Formula & Space group & System & Functional & Remark & [ρ(B) − ρ(0)]/ρ(0) (orbital, B ⊥ J, mean of three axes, Bλ = 100 T nm) [%] & [ρ(B) − ρ(0)]/ρ(0) (orbital, B ⊥ J, mean of three axes, Bλ = 1000 T nm) [%] & Orbital Δρ/ρ (B ∥ I, three-axis average, Bℓ = 100 T nm) [%] & Orbital Δρ/ρ (B ∥ I, three-axis average, Bℓ = 1000 T nm) [%] \\
\hline
CaAgBi & #194 & r2SCAN structure & HSE06 + Boltzmann transport with a constant mean free path & not checked against measurements; without dispersion, so weakly bound layers or chains may lie too far apart; its Fermi surface is small, so slight doping could change this greatly & 11 & 450 & 1.1 & 10 \\
Rh$_4$Pb$_5$ & #69 & r2SCAN structure, axes a < b < c & LAK + Boltzmann transport with a constant mean free path & not checked against measurements & 4.9 & 86 & 2.5 & 28 \\
CaPtGa & Pnma & r2SCAN structure, axes b < a < c & LAK + Boltzmann transport with a constant mean free path & not checked against measurements & 4.0 & 74 & 2.1 & 33 \\
RbTe6 & C2/c & r2SCAN structure, axes b < a < c & r2SCAN + Boltzmann transport with a constant mean free path & not checked against measurements; without dispersion, so weakly bound layers or chains may lie too far apart & 2.5 & 130 & 1.4 & 53 \\
fcc Ca & - & r2SCAN structure & PBEsol + Boltzmann transport with a constant mean free path & not checked against measurements & 2.2 & 43 & 2.0 & 36 \\
Y2BiO2 & I4/mmm & r2SCAN structure & r2SCAN + Boltzmann transport with a constant mean free path & not checked against measurements & 0.52 & 21 & 0.18 & 4.9 \\
Pt$_5$SnP & #123 & r2SCAN structure & PBEsol + Boltzmann transport with a constant mean free path & not checked against measurements; the lattice has imaginary phonons at 295 K in one or more functionals & 0.66 & 27 & 0.34 & 13 \\
Ta$_4$N$_5$ & #87 & r2SCAN structure & LAK + Boltzmann transport with a constant mean free path & not checked against measurements & 0.77 & 29 & 0.15 & 4.3 \\